DFT results

Hf₂TiO₆ (P4₂/mnm) | HSE06 (on a learned potential's structures, which DFT didn't relax again where its forces were small, with any size correction from that potential's own relaxations, and in HSE06's lattice) | 3D migration barrier of interstitial H (HSE06) 1.243 eV
Magnéli phase V₄O₇, ion: H, by: interstitial, directions: 3 | a search for hops corrected in HSE06 (with a learned potential, which alone relaxed some or all structures) | 3D migration barrier of interstitial H (HSE06) 1.444 eV
ZnCrO₄ (Cmcm), ion: H, by: interstitial, directions: 3 | a search for hops corrected in HSE06 (with a learned potential, which alone relaxed some or all structures) | 3D migration barrier of interstitial H (HSE06) 0.846 eV
AlVO3 (R-3) | a search for hops corrected in HSE06 (with a learned potential, which alone relaxed some or all structures) | 3D migration barrier of interstitial H (HSE06) 0.812 eV